Computed values

rhombohedral AuZn2Ga (R3m, No. 160)
functional: r²SCAN+SOC
remark: doubtful
mean Fermi velocity ⟨v_F⟩: 11.94 10⁵ m/s

1T-TiTe2 (P-3m1), +4.5% shear strain between [1-100] and [11-20]
functional: HSE06+D3(BJ)
remark: without LO-TO splitting
top zone-centre optical mode: 315 1/cm

CsNaS (R-3m)
functional: PET-OMAD-S (machine-learned potential)
formation energy: -1.01 eV atom⁻¹

hexagonal TiSi2C3 (P6_3mc, No. 186)
functional: TASK
m_h* (harmonic average over directions): 0.587 mₑ